DFT results

According to r2SCAN+rVV10, monoclinic H2O2Pb (space group No. 4) has a calculated band gap Eg of 2.89 eV.
At the PBE level, tetragonal Ca2NNdPb (space group No. 123) shows a mean atomic volume of 24.4 A^3/atom.
At the r2SCAN level, orthorhombic Bi2Cd2K (space group No. 62) (no spin) shows a mass density of 6.87 g/cm^3, a cohesive energy of the solid of 1.73 eV per atom and a DOS at EF of 0.388 per eV per atom.
At the PBE level, cubic CdLu2Ni (space group No. 225) shows a formation energy per atom of -0.28 eV per atom.